Crystal	Symmetry	Case	Functional	Remark	Result
gaseous SiMe(NC4H8)	-	name: methyl(pyrrolidino)silicon	ωB97M-V//ωB97X-D3(BJ)	not checked against measurements; more diffuse functions might bind the anion more; the ion is at best metastable	adiabatic electron affinity -0.22 eV; anion vertical detachment energy 0.08 eV
diamond cubic Si	Fd-3m	S on Si's site, charge +1, 1 unpaired electron, no free-carrier scattering	r2SCAN + T-matrix and Boltzmann transport	this method missed its lab check on dopants that give free carriers; leaves out scattering by the defect's spin or reorientation; rough, as it's largely extrapolated to long waves	lattice thermal conductivity at 300 K (1e21 defects/cm³) 20.2 W/(m K)